Task: estimate the LAK on r2SCAN geometries result for an O atom (bonded to 2 In and 1 Zn at 1.94 to 2.07 Å) in underdense amorphous InGaZnO4 of density 5.53 g/cm³ (defect-free quenched configuration #2) (remark: such values missed their lab check; a learned potential made the glass).
Answer: ¹⁷O QCC (C_Q) 4.97 MHz